Simulation summary

Kr (space group Im-3m) by MS1 (remark: doubtful: it includes the strain energy of another functional's geometry) => total energy relative to the hexagonal close-packed (A3) phase 2.96 meV/atom